Simulation summary

DFT (r2SCAN) gives Cu5AuGe2 in I4/mmm an E_form of 0.1 eV atom⁻¹.

DFT (r2SCAN) predicts that Li2AgP4O12 in P-1 has an E_form of -2.2 eV atom⁻¹.